Computed values

Compound & Case & Theory & Average Bader charge per Zn atom [e] & Average Bader charge per Li atom [e] & Average Bader charge per Y atom [e] & Average Bader charge per O atom [e] \\
\hline
layered hexagonal (held flat) ZnO with Li on 4.17% of the cation sites and Y on 4.17% of the cation sites & stress-free, one quasi-random Zn44Li2Y2O48 cell & r2SCAN+rVV10 & 1.30 & 0.90 & 2.16 & -1.32 \\